Computed values

According to r2SCAN meta-GGA, amorphous HfTiO4 on GaP (remark: a learned potential made the glass; this method failed its lab check) has a gate dielectric density of 6.182 g/cm³ and an electronic contribution to the insulator's dielectric constant of 4.397.

According to r2SCAN meta-GGA, Pb$_{3}$Cu/amorphous Al$_{2}$O$_{3}$ (remark: a learned potential made the glass; this method failed a lab check: effective work function on HfO₂) has an effective work function of the metal on the dielectric of 4.073 eV.

At the r2SCAN+rVV10 level, Si(110) [Fd-3m] with an Ag$_{2}$O(110) [Pn-3m] overlayer shows a work per unit area to separate the interface into two free surfaces of 3.14 J/m², a shortest film–substrate distance of 1.65 Å and an interface dipole barrier of -0.57 eV.

According to r2SCAN with HSE06 band edges, crystalline Nb$_{3}$MoC$_{4}$/amorphous HfSiO$_{4}$, interfacial oxygen 2 nm⁻² (remark: a learned potential made the glass; doubtful) has a p-type SBH of 3.022 eV.

According to r2SCAN+rVV10 with HSE06 band edges, P63/mmc CrSb(0001) on R-3m CdCN2(01-12) (remark: this method failed a lab check: a barrier's change between two metals on one substrate) has an n-type SBH of 1.50 eV and a p-type SBH of 2.10 eV.

At the r2SCAN meta-GGA level, Pt3Co on amorphous Al2O3 (remark: a learned potential made the glass) shows a work function Φ of the detached electrode of 5.267 eV and a work of separation with slabs frozen at the interface geometry of 1.282 J/m².

At the r2SCAN+rVV10 with HSE06 band edges level, R-3 YI3(0001) on R-3m SrUO4(01-12) shows a band offset VBM(YI$_{3}$) − VBM(SrUO$_{4}$) of 0.05 eV and a band offset CBM(YI$_{3}$) − CBM(SrUO$_{4}$) of 0.07 eV.

At the r2SCAN+rVV10 level, MgPd(100) [Pm-3m] with a Cr$_{3}$C$_{2}$(001) [Pnma] overlayer shows a work per unit area to separate the interface into two free surfaces of 3.47 J/m², a shortest film–substrate distance of 2.25 Å and a contact potential difference (CPD) of 0.12 eV.

According to r2SCAN with HSE06 band edges, YAg on top of SiGe(001) (remark: this method failed its lab check) has an n-type SBH of 0.27 eV and a p-type SBH of 0.76 eV.

According to r2SCAN meta-GGA, Cd3Pd on amorphous HfO2 (remark: a learned potential made the glass) has a work function Φ of the detached electrode of 3.874 eV and a work of separation with slabs frozen at the interface geometry of 0.747 J/m².

At the r2SCAN+rVV10 level, Pnnm PtO2(010) on F-43m GaP(110) shows a work per unit area to separate the interface into two free surfaces of 2.03 J/m², a shortest film–substrate distance of 1.64 Å and an interface dipole barrier of 2.27 eV.

At the r2SCAN+rVV10 with HSE06 band edges level, a Sr$_{2}$ZnN$_{2}$(001) [I4/mmm]/Ca$_{4}$Al$_{6}$O$_{13}$(100) [I-43m] heterostructure shows a band offset VBM(Sr$_{2}$ZnN$_{2}$) − VBM(Ca$_{4}$Al$_{6}$O$_{13}$) of 3.78 eV and a band offset CBM(Sr$_{2}$ZnN$_{2}$) − CBM(Ca$_{4}$Al$_{6}$O$_{13}$) of -0.20 eV.

According to HSE06+SOC, In0.8125Ga0.1875Sb/InSb on In0.8125Ga0.1875Sb(001) has a band offset CBM(InSb) − CBM(In$_{0.8125}$Ga$_{0.1875}$Sb) of 0.053 eV, a band offset VBM(In$_{0.8125}$Ga$_{0.1875}$Sb) − VBM(InSb) of -0.040 eV, a theoretical band gap of In$_{0.8125}$Ga$_{0.1875}$Sb of 0.087 eV and a theoretical band gap of InSb of 0.100 eV.

According to r2SCAN with HSE06 band edges, MoIr$_{3}$ on top of AlGaAs$_{2}$(001) (remark: this method failed its lab check) has an n-type SBH of 1.04 eV and a p-type SBH of 0.70 eV.

At the r2SCAN meta-GGA level, crystalline V$_{3}$YN$_{4}$/amorphous Al$_{2}$O$_{3}$, interfacial oxygen 7 nm⁻² (remark: a learned potential made the glass) shows a work function Φ of the detached electrode of 4.260 eV.

According to r2SCAN+rVV10, R-3m Sb(0001) on Pnnm OsSb2(010) has a shortest film–substrate distance of 2.62 Å and an interface dipole barrier of -0.19 eV.

According to r2SCAN+rVV10, P6/mmm HfB2(0001) on Fm-3m Al(111) has a work per unit area to separate the interface into two free surfaces of 3.63 J/m², a shortest film–substrate distance of 2.72 Å and a contact potential difference (CPD) of 0.73 eV.

According to r2SCAN+rVV10, SnO(001) [P4/nmm] with a TiSi$_{2}$(111) [Fddd] overlayer (remark: this method failed a lab check: work of separation) has a work per unit area to separate the interface into two free surfaces of 0.50 J/m².

At the r2SCAN+rVV10 with HSE06 band edges level, Fm-3m ZrO2(110) on Pnma LaYO3(001) shows a band offset VBM(ZrO$_{2}$) − VBM(LaYO$_{3}$) of 0.36 eV and a band offset CBM(ZrO$_{2}$) − CBM(LaYO$_{3}$) of -1.00 eV.

According to r2SCAN+rVV10 with HSE06 band edges, zinc blende-structured BN(110) covered by Ag(001) has an n-type SBH of 1.92 eV.

According to r2SCAN+rVV10, MgTi$_{2}$O$_{5}$(001) [Cmcm] with a Pd$_{5}$B$_{2}$(100) [C2/c] overlayer has a shortest film–substrate distance of 1.36 Å and an interface dipole barrier of 2.01 eV.

At the dielectric-dependent PBE0 level, an amorphous Si$_{0.9}$Hf$_{0.1}$O$_{2}$ gate dielectric on GaP (remark: a learned potential made the glass; this method failed its lab check) shows a theoretical gate dielectric bandgap of 9.132 eV.

At the r2SCAN+rVV10 level, monolayer WTeS stacked on monolayer arsenene shows an interlayer binding energy of 14.68 meV/Å^2, an interlayer distance d of 3.506 Å and an interfacial dipole step ΔV of 0.09 eV.

According to r2SCAN+rVV10, 1L-PbI$_{2}$ on a Ti(10-10) electrode (remark: the sheet didn't stay whole) has an unrelaxed interfacial cleavage energy of 2.251 J/m², a monolayer–substrate separation of 2.272 Å, a work function Φ of the contact of 3.946 eV and a change in vacuum level upon adsorption of the 2D material of 0.417 eV.

At the r2SCAN meta-GGA level, the Ir(Sc) alloy at 750 K shows a segregation free energy at grain boundaries (ΔF$_{seg}$) of -0.555 eV, a ΔE$_{seg}$ (deepest site) of -0.839 eV and a solute misfit volume of 3.043 Å3.

According to r2SCAN+rVV10 with HSE06 band edges, PbWO$_{4}$(001) covered by RuAl(110) has an n-type SBH of 1.51 eV.

According to HSE06+SOC, the interface of HgMgS (Hg content 31.25%) with ZnSTe (Te content 43.75%), coherently strained to (001)-oriented GaAs has a band offset CBM(ZnS$_{0.5625}$Te$_{0.4375}$) − CBM(Hg$_{0.3125}$Mg$_{0.6875}$S) of 0.845 eV, a band offset VBM(Hg$_{0.3125}$Mg$_{0.6875}$S) − VBM(ZnS$_{0.5625}$Te$_{0.4375}$) of -1.240 eV, a theoretical band gap of Hg$_{0.3125}$Mg$_{0.6875}$S of 2.594 eV and a theoretical band gap of ZnS$_{0.5625}$Te$_{0.4375}$ of 2.200 eV.

At the r2SCAN with HSE06 band edges level, AuIn$_{2}$ on top of GaN(10-10) (remark: this method failed its lab check) shows an n-type SBH of 1.09 eV and a p-type SBH of 2.06 eV.

At the r2SCAN+rVV10 level, Si-terminated CoSi(111) covered by Na(110) shows a reversible work per unit area to separate the interface into two free surfaces of 1.59 J/m², a min(W$_{sep}$, 2γ_metal) of 0.53 J/m², an angle of contact of 0 deg and an equilibrium interfacial distance d$_{0}$ of 1.47 Å.

At the r2SCAN+rVV10 level, Fd-3m ZnGa2O4(110) on Pm-3m FeCo(110) (remark: an idealized interface; this method failed its lab check) shows a relaxed-ion inverse interface capacitance of -1.3 m²/F and an additional equivalent oxide thickness (EOT) including ionic relaxation of -0.5 Å.

At the a dielectric-dependent hybrid+SOC level, β-Al0.5In0.5GaO3/β-Al0.5In0.25Ga1.25O3 on β-Ga2O3(001) shows a band offset CBM(β-Al$_{0.5}$In$_{0.25}$Ga$_{1.25}$O$_{3}$) − CBM(β-Al$_{0.5}$In$_{0.5}$GaO$_{3}$) of 0.206 eV, a theoretical band gap of β-Al$_{0.5}$In$_{0.5}$GaO$_{3}$ of 4.815 eV and a theoretical band gap of β-Al$_{0.5}$In$_{0.25}$Ga$_{1.25}$O$_{3}$ of 5.159 eV.

According to r2SCAN+rVV10, Ge(100) [Fd-3m] with an AuBr(001) [P4$_{2}$/ncm] overlayer has a work per unit area to separate the interface into two free surfaces of 0.31 J/m², a shortest film–substrate distance of 3.04 Å and an interface dipole barrier of -0.45 eV.